Simulation summary

With HSE06, we obtain for EuLaPd2Sb2 (P-3m1) a vt (polycrystal) of 1.927 km s⁻¹ and a Debye temperature derived from elastic moduli of 216.6 K. With PBEsol, we obtain for Cr2Ru5Ir (I4/mmm) (remark: not the ground state; doubtful) a vt (polycrystal) of 3.791 km s⁻¹ and a Debye temperature derived from elastic moduli of 533.9 K. Calculations on NaCd2InSe3S (Cm) with PET-MAD-S 1.6 (machine-learned potential) yield a vt (polycrystal) of 1.585 km s⁻¹ and a Debye temperature derived from elastic moduli of 174.0 K. With rev-vdW-DF2, we obtain for CaBiS2Br (C2/m) a vt (polycrystal) of 1.988 km s⁻¹ and a Debye temperature derived from elastic moduli of 219.5 K. Calculations on NaLiHg2I6 (Cm) with PET-OMat-S (machine-learned potential) yield a vt (polycrystal) of 0.943 km s⁻¹ and a Debye temperature derived from elastic moduli of 91.29 K. With PBEsol, we obtain for Eu2Fe4AsP3 (Amm2) a vt (polycrystal) of 3.259 km s⁻¹ and a Debye temperature derived from elastic moduli of 436.7 K. With PET-OMat-S (machine-learned potential), we obtain for V6CuAg3 (Amm2) a vt (polycrystal) of 2.204 km s⁻¹ and a Debye temperature derived from elastic moduli of 302.1 K. With PBEsol, we obtain for MgZn2Se3 (Pmn21) a vt (polycrystal) of 2.225 km s⁻¹ and a Debye temperature derived from elastic moduli of 259.1 K. Calculations on WAlS4 (P21/c) with PBEsol yield a vt (polycrystal) of 3.232 km s⁻¹ and a Debye temperature derived from elastic moduli of 408.3 K. With PBEsol, we obtain for ScCu2O4 (I41/a) a vt (polycrystal) of 3.195 km s⁻¹ and a Debye temperature derived from elastic moduli of 501.1 K. Calculations on MnCuFe2Pt2Ni6 (I4mm) with MACE-MPA-0 (machine-learned potential) yield a vt (polycrystal) of 2.690 km s⁻¹ and a Debye temperature derived from elastic moduli of 387.7 K. With PBEsol, we obtain for Bi2ScAlO6 (R3) a vt (polycrystal) of 2.807 km s⁻¹ and a Debye temperature derived from elastic moduli of 404.3 K.